Calculated properties

Q: What does hybrid DFT (HSE06) give for HfZr6In (P4/mmm, tetragonal)?
A: The density of electronic states g(E) within roughly 0.4 eV on either side of the Fermi level is 0.917 states/eV per atom.

Q: What does DFT (PBEsol) give for neutral interstitial copper in ordered BaZr0.5Ti0.5O3 (Fm-3m, cubic) (30-atom simulation cell, with respect to the elemental phases) (remark: doubtful: it includes the strain energy of another functional's geometry)?
A: The energy of formation is 4.75 eV.

Q: What does DFT (PBEsol) give for the (001) surface of KFeCl4 (P21/c) (4.9 Å film)?
A: The E_surf is 0.05 J m⁻².

Task: estimate the DFT (PBEsol) result for tin-site gallium in NiAuSnSb (P3m1, trigonal) (1/9 substitution).
Answer: density of electronic states g(E) within roughly 0.4 eV on either side of the Fermi level 0.449 states/eV per atom

Q: What does HISS give for Ca3Pd2 (P4/mbm, tetragonal)?
A: The density of electronic states g(E) within roughly 0.2 eV on either side of the Fermi level is 0.355 states/eV per atom.

Q: What does r2SCAN-L give for titanium-site hafnium in TiRhAs (Pnma, orthorhombic) (1/8 substitution) (remark: doubtful: it includes the strain energy of another functional's geometry)?
A: The substitution energy E_sub is -0.25 eV.

Q: What does DFT (PBEsol) give for the neutral lithium vacancy in LiSnS2 (R-3m, rhombohedral) (28-atom simulation cell, with respect to the elemental phases)?
A: The energy of formation is 1.96 eV.

Q: What does r2SCAN+rVV10 give for an isolated sheet of MnSeTe (P3m1, trigonal) (3-layer stack)?
A: The density of electronic states g(E) within roughly 0.2 eV on either side of the Fermi level is 0.373 states/eV per atom, the DOS spin polarization near EF is 70.83 % and the largest local spin magnetic moment μ_spin is 3.570 μ_B.

Q: What does DFT (PBEsol) give for silicon-site lead (site 1 of 2) in Pt2Si (P31m, trigonal) (1/9 substitution)?
A: The unit cell dimension a is 6.618 Å, the unit-cell edge length c is 3.555 Å, the mean distance between the dopant and its 9 nearest neighbours is 2.708 Å and the volume change per atom is 4.249 %.

Task: estimate the hybrid DFT (HSE06) result for Ra2TeH2 (I4/mmm, tetragonal).
Answer: calculated VBM–CBM gap 2.55 eV

Task: estimate the PBEsol+DMFT result for Ag4CuNiAl2Te8 (C2, monoclinic).
Answer: maximum long-time d-shell magnetic moment in the paramagnetic phase 0.283 μ_B, largest instantaneous d-shell moment m_inst 1.044 μ_B and quasiparticle mass enhancement 1.159

Q: What does DFT (r2SCAN) give for Al substituting for Si in Ag2CuSiS4 (I-4) (1 in 4)?
A: The substitution energy E_sub is -0.32 eV.

Task: estimate the DFT (r2SCAN) result for the (10-11) surface of Y2Pd4Sn (R-3m) (11.6 Å film).
Answer: mean nearest-neighbor separation 2.727 Å, z_max − z_min of the slab's atomic positions 9.582 Å and shortest interatomic distance d_min 2.667 Å

Q: What does DFT (PBEsol) give for the (100) surface of ordered LaSe0.8S0.2 (I4/mmm, tetragonal) (4.2 Å thin film)?
A: The E_vac − EF is 2.58 eV.

Q: What does hybrid DFT (HSE06) give for Sb substituting for Si in CaAlSi (I41md) (1 in 10)?
A: The density of electronic states g(E) within roughly 0.4 eV on either side of the Fermi level is 0.249 states/eV per atom.

Task: estimate the DFT (r2SCAN) result for a neutral La vacancy in LaPtSi2 (Cmcm) (32-atom cell).
Answer: avg. 1NN radial relaxation around the defect (+ outward, − inward) -0.013 Å and displacement d_max of the most displaced host atom 0.090 Å